{"compound": "intermetallic WPd4Au", "space_group": "Pmmm", "method": "r2SCAN meta-GGA", "NN Pd–Pd separation [Å]": 2.64, "distance between the nearest tungsten and palladium atoms [Å]": 2.65, "NN Au–Au separation [Å]": 2.78}
{"compound": "Ni2ZrGe", "space_group": "Cmcm", "method": "r2SCAN meta-GGA", "distance between the nearest nickel and germanium atoms [Å]": 2.41, "distance between the nearest zirconium and germanium atoms [Å]": 2.72}
{"compound": "C16H15ClN2O6", "space_group": "P-1", "method": "r2SCAN+rVV10", "distance between the nearest hydrogen and nitrogen atoms [Å]": 1.01, "distance between the nearest hydrogen and oxygen atoms [Å]": 1.04, "distance between the nearest carbon and hydrogen atoms [Å]": 1.08, "distance between the nearest carbon and oxygen atoms [Å]": 1.22, "distance between the nearest oxygen and nitrogen atoms [Å]": 1.22, "NN C–C separation [Å]": 1.38}
{"compound": "intermetallic Mg5Rh2", "space_group": "Ibam", "method": "r2SCAN meta-GGA", "distance between the nearest magnesium and rhodium atoms [Å]": 2.66}
{"compound": "scandium manganese aluminum boride Sc2Mn5AlB2", "space_group": "P4/mbm", "method": "r2SCAN meta-GGA", "distance between the nearest manganese and boron atoms [Å]": 2.17, "distance between the nearest manganese and aluminum atoms [Å]": 2.64, "distance between the nearest scandium and boron atoms [Å]": 2.65}
{"compound": "Ga3GeNa3O8", "space_group": "R-3m", "method": "r2SCAN meta-GGA", "distance between the nearest germanium and oxygen atoms [Å]": 1.92, "distance between the nearest gallium and oxygen atoms [Å]": 1.99, "distance between the nearest sodium and oxygen atoms [Å]": 2.36}
{"compound": "BaGe2PdSi", "space_group": "I4mm", "method": "r2SCAN meta-GGA", "distance between the nearest palladium and silicon atoms [Å]": 2.51, "distance between the nearest palladium and germanium atoms [Å]": 2.56, "distance between the nearest barium and silicon atoms [Å]": 3.39}
{"compound": "CsGeLaSe4", "space_group": "P21", "method": "r2SCAN+rVV10", "distance between the nearest germanium and selenium atoms [Å]": 2.33, "distance between the nearest lanthanum and selenium atoms [Å]": 3.04, "distance between the nearest cesium and selenium atoms [Å]": 3.56}
{"compound": "intermetallic TaV2W3", "space_group": "P4/mmm", "method": "r2SCAN meta-GGA", "distance between the nearest vanadium and tungsten atoms [Å]": 2.66, "distance between the nearest tantalum and tungsten atoms [Å]": 2.77}
{"compound": "intermetallic Gd3Sn7", "space_group": "Cmmm", "method": "r2SCAN meta-GGA", "NN Sn–Sn separation [Å]": 2.96, "distance between the nearest gadolinium and tin atoms [Å]": 3.13}
{"compound": "manganese tin fluoride Mn2SnF6", "space_group": "C2/m", "method": "r2SCAN+U", "distance between the nearest manganese and fluorine atoms [Å]": 2.07, "distance between the nearest tin and fluorine atoms [Å]": 2.39}
{"compound": "TaAl3", "space_group": "Pmmn", "method": "r2SCAN meta-GGA", "NN Al–Al separation [Å]": 2.69, "distance between the nearest tantalum and aluminum atoms [Å]": 2.69}